Computed values

| Compound | Case | Method | Remark | Result |
|---|---|---|---|---|
| amorphous InGaZnO4 | O atom (bonded to 1 In and 2 Ga; 3.39 Å from the defect) at an O vacancy holding two H (charge +2; as one H on metal and a hydroxyl; the missing O was bonded to 3 In and 1 Zn; nearest metals Zn at 1.7 Å, In at 2.2 Å, In at 2.3 Å, In at 2.5 Å and Zn at 3.0 Å) | HSE06 on r2SCAN geometries | such values missed their lab check; a learned potential made the glass | ¹⁷O quadrupole coupling C_Q (eQV_zz/h) 4.76 MHz |
| amorphous indium zinc oxide with an atomic In:Zn ratio of 1:5 | O atom (bonded to 1 In and 3 Zn at 2.01 to 2.15 Å), sample 2, generated by quenching, no defect introduced | HSE06 on r2SCAN geometries | such values missed their lab check; a learned potential made the glass | ¹⁷O quadrupole coupling C_Q (eQV_zz/h) -1.40 MHz |
| amorphous mixed oxide of indium, gallium and zinc in the atomic proportions 1:1:2 | O atom (bonded to 2 In and 2 Zn; 3.18 Å from the defect) at interstitial H (charge -1; as a hydroxyl; nearest metals Zn at 2.4 Å, Ga at 2.6 Å, Ga at 2.7 Å, Zn at 3.0 Å and Ga at 3.0 Å) | HSE06 on r2SCAN geometries | such values missed their lab check; a learned potential made the glass; metals trap two of the electrons, and in HSE06 such forms are almost never as stable as charge +1; the sign means little, as η is near 1 | ¹⁷O quadrupole coupling C_Q (eQV_zz/h) 2.00 MHz |
| amorphous mixed oxide of indium, gallium and zinc in the atomic proportions 2:1:1 | O atom (bonded to 2 In and 2 Zn; 2.37 Å from the defect) at an O vacancy (charge +2; the missing O was bonded to 2 In and 1 Zn; nearest metals In at 2.2 Å, Zn at 2.4 Å, In at 2.4 Å, In at 3.1 Å and Zn at 3.2 Å) | DFT-r2SCAN | such values missed their lab check; a learned potential made the glass | ¹⁷O quadrupole coupling C_Q (eQV_zz/h) 2.95 MHz; η (EFG) 0.15 |